With HSE06 on r2SCAN geometries, we obtain for an O vacancy (charge +1; the missing O was bonded to 3 In and 1 Zn; nearest metals In at 1.8 Å, Zn at 1.9 Å, In at 2.5 Å, In at 2.6 Å and Ga at 3.5 Å) in amorphous InGaZnO4 (remark: not checked against measurements; a learned potential made the glass; this form is never the stable one in HSE06) a root-mean-square width of the entire electron spin resonance spectrum arising from indium, gallium and hydrogen hyperfine interactions of 331.1 mT, an rms width of the whole ESR spectrum from In, Ga and H hyperfine coupling with the dominant nucleus omitted of 5.0 mT and a PR_spin (fraction of cell, ≈170 atoms) of 0.037.